Simulation summary

r2SCAN+rVV10 run on hydroxylated wurtzite ZnO(0001) (5.6 bridging OH/nm²), aniline adsorbed, 1.08 nm² cell (remark: includes a rearrangement of the surface; the polar slab has an unscreened field) finished: change in the cell's dipole moment on adsorption (positive if its positive end points outward) = -0.18 e Å, zero-point correction to the adsorption energy = 0.07 eV, harmonic entropy of adsorption (250 °C, 1 bar) = -196 J/(mol K)